Compound; System; Theory; Bond length from Cu to the ligand's carbonyl O [Å]; Shortest bond length from Cu to water [Å]; Longest bond length from Cu to water [Å]
[Cu(CH₄N₂O)(H₂O)₂]⁺ cation in water; "distorted T-shaped, singlet, ligand bound by 1 carbonyl O; ligand, in any protonation state: urea"; B3LYP-D4/C-PCM with no outer waters; 1.914; 1.966; 2.363